{"formula": "nitrogen", "sg": "P42/mnm", "xc": "RPA@r²SCAN", "ΔE relative to Immm [meV per atom]": -2.69}
{"formula": "Ti3Ru", "sg": "P4/mmm", "xc": "MACE-MPA-0 (machine-learned potential)", "ΔE relative to Immm [meV per atom]": 44.62}